Calculated properties

tungsten silicide (WSi2) (I4/mmm), C11b structure, in tension along [110], other stresses relaxed
functional: r2SCAN
remark: past the first instability in r2SCAN
distance between the W-Si neighbours that the load stretches most (at 27.5% tensile strain): 3.162 Å